Simulation summary

When triclinic NiV₁₁O₁₈ (space group P1, No. 1) is calculated with DFT-HSE06, the calculated energy gap is 1.8 eV. When trigonal Th₂PON (space group P3m1, No. 156) is calculated with r2SCAN+rVV10, the calculated energy gap is 1.5 eV. We ran DFT-HSE06 on monoclinic YCu₂O₄ (space group C2/c, No. 15) and found that its calculated energy gap is 1.9 eV. We ran DFT-r2SCAN on monoclinic Ba₃FeWN₅ (space group C2/c, No. 15) and found that its calculated energy gap is 1.5 eV.